DFT results

amorphous InGaZnO4 with a surface OH density of 6.9 nm⁻², C atom (in C5H8InO3; bonded to 3 H and C; one of 2 alike) of the adsorbed product of the step O-In(acac)2* + H2O → O-In(OH)(acac)* + Hacac (earlier: In(acac)3 binds at O-H and loses acac as Hacac), θ = 0.86 nm⁻² | r²SCAN on r²SCAN+rVV10 geometries (remark: one small patch, and a learned potential made the glass; the surface is metastable, as it has a lower form; the product may have lower forms) | range of the initial-state C 1s shifts over the like atoms (highest less lowest): 0.26 eV